Calculated properties

Ca3Hg2As2P2 [Cm] by HSE06 => energy of formation -0.76 eV per atom
Fe4CoAl2 [R-3m] by LDA (remark: doubtful: it includes the strain energy of another functional's geometry) => energy of formation -0.31 eV per atom